{"formula": "AgMg2GaS4", "sg": "I-42m", "case": "pair: Ag Mg", "xc": "a learned potential", "cost of the cheapest exchange of two atoms by a learned potential, in cells that it relaxed and DFT didn't [eV]": 0.58, "height of the lowest other order in the smallest cells, or in any if it lies clearly below the crystal, by a learned potential, in cells that it relaxed and DFT didn't [meV per atom]": 17}
{"formula": "SrLa2O4", "sg": "Cmce", "xc": "HSE06", "formation energy [eV/atom]": -3.11}
{"formula": "NiCr₂Te₄", "sg": "Fd3̄m", "xc": "r2SCAN", "ratio of the second-greatest to the greatest of the three principal plasma energies": 1, "share of sunlight that a flat surface absorbs [%]": 58, "transmittance of daylight through a film 10 nm thick [%]": 43, "plasmonic quality −ε1/ε2 at 532 nm": 0.00, "reflectance at 532 nm [%]": 35, "contrast of the reflectance between polarisations at 532 nm [points]": 0}
{"formula": "CuSb", "sg": "P63/mmc", "xc": "the bands' velocities (r2SCAN, with PBEsol's spin-orbit correction)", "plasma energy in r2SCAN, with any correction for spin-orbit coupling [eV]": 7.33}
{"formula": "SrSc₂", "sg": "I4/mmm", "xc": "r2SCAN", "density [g/cm³]": 2.99, "energy above competing phases [meV/atom]": 264, "cohesive energy [eV/atom]": 3.02, "states at Fermi level [per eV per atom]": 1.14}
{"formula": "CaPd2Si", "sg": "Pnma", "case": "(011) surface", "xc": "r2SCAN", "work function [eV]": 2.66}
{"formula": "ErNi₄P₂", "sg": "P4₂/mnm", "xc": "r2SCAN", "bulk modulus [GPa]": 187}
{"formula": "CsAuP", "sg": "Cmce", "xc": "r2SCAN+rVV10", "calculated band gap [eV]": 1.02}
{"formula": "Cu2Al2Te3Se", "sg": "C2", "xc": "AMSET without the carriers' screening of phonons (r2SCAN's bands fitted to HSE06's, with spin-orbit coupling)", "mobility of holes at 600 K by AMSET [cm²/(V s)]": 49, "peak power factor with holes at 600 K by AMSET [μW/(cm K²)]": 19.6, "Seebeck coefficient with 10¹⁹ holes per cm³ at 600 K by AMSET [μV/K]": 383, "peak figure of merit with holes at 600 K for an assumed lattice": 0.71, "mobility of holes at 600 K by AMSET along the second-best axis [cm²/(V s)]": 42, "rate at which polar phonons scatter holes in the pure crystal at 600 K [per ps]": 51.2}
{"formula": "ordered Mg₀.₇₅Hg₀.₂₅Te", "sg": "P4̄3m", "xc": "DD-RSH-CAM with spin-orbit coupling", "calculated excess of the least direct gap over the band gap by DD-RSH-CAM [eV]": 0.00}
{"formula": "RbNa₂P", "sg": "Pmmn", "xc": "r2SCAN+rVV10", "density [g/cm³]": 2.31, "energy above competing phases [meV/atom]": 13, "cohesive energy [eV/atom]": 2.08}
{"formula": "NaAg4Ga2", "sg": "P42/mnm", "xc": "r2SCAN", "shear modulus [GPa]": 17, "Young's modulus [GPa]": 48}
{"formula": "Mg6Sn2Ge", "sg": "P-3m1", "xc": "r2SCAN", "density [g/cm³]": 3.46, "energy above competing phases [meV/atom]": 14, "cohesive energy [eV/atom]": 2.57}
{"formula": "Ca2BeN2", "sg": "P21/c", "xc": "G0W0@r2SCAN", "electrons' onset of fast impact ionisation by G0W0 [eV]": 6.61, "holes' onset of fast impact ionisation by G0W0 [eV]": 12.9, "lifetime of electrons 15 eV above the conduction bottom by G0W0 [fs]": 0.52, "calculated band gap by G0W0, as the ionisation rates use it [eV]": 3.64}
{"formula": "NiCuAl", "sg": "Cmcm", "case": "(010) surface, no spin", "xc": "r2SCAN", "surface energy [J/m2]": 1.85}
{"formula": "(311)-oriented β-Ag₂MoO₄ surface", "xc": "r2SCAN+rVV10", "remark": "may be polar", "surface energy [J/m2]": 0.67}